gaseous AlHCl2, name: dichlorohydridoaluminium
functional: binary-encounter-Bethe (BEB) theory on G0W0 levels//ωB97X-D3(BJ)
remark: not checked against measurements
total electron impact ionisation cross-section at 200 eV: 7.03 Å²
total electron impact ionisation cross-section at 500 eV: 3.96 Å²
total electron impact ionisation cross-section at 1000 eV: 2.35 Å²

gaseous Co(NMe2), name: (dimethylamido)cobalt
functional: binary-encounter-Bethe (BEB) theory on Hartree-Fock orbitals with an ωB97M-V threshold
remark: not checked against measurements; its ionization threshold is unsure; a ground state's spin is unsure; spin-contaminated
total electron impact ionisation cross-section at 200 eV: 10.0 Å²
total electron impact ionisation cross-section at 500 eV: 6.28 Å²
total electron impact ionisation cross-section at 1000 eV: 3.94 Å²

gaseous MoSF4, name: tetrafluorosulfidomolybdenum
functional: binary-encounter-Bethe (BEB) theory on G0W0 levels//ωB97X-D3(BJ)
remark: not checked against measurements
total electron impact ionisation cross-section at 200 eV: 10.5 Å²
total electron impact ionisation cross-section at 500 eV: 6.73 Å²
total electron impact ionisation cross-section at 1000 eV: 4.23 Å²

gaseous PF3, name: phosphorus trifluoride
functional: binary-encounter-Bethe (BEB) theory on G0W0 levels//ωB97X-D3(BJ)
remark: not checked against measurements
total electron impact ionisation cross-section at 200 eV: 5.45 Å²
total electron impact ionisation cross-section at 500 eV: 3.57 Å²
total electron impact ionisation cross-section at 1000 eV: 2.27 Å²

gaseous WO2H2, name: dihydridodioxotungsten
functional: binary-encounter-Bethe (BEB) theory on G0W0 levels//ωB97X-D3(BJ)
remark: not checked against measurements
total electron impact ionisation cross-section at 200 eV: 6.90 Å²
total electron impact ionisation cross-section at 500 eV: 4.24 Å²
total electron impact ionisation cross-section at 1000 eV: 2.62 Å²

gaseous BH2(CF3), name: (trifluoromethyl)borane
functional: binary-encounter-Bethe (BEB) theory on G0W0 levels//ωB97X-D3(BJ)
remark: not checked against measurements
total electron impact ionisation cross-section at 200 eV: 6.61 Å²
total electron impact ionisation cross-section at 500 eV: 4.29 Å²
total electron impact ionisation cross-section at 1000 eV: 2.71 Å²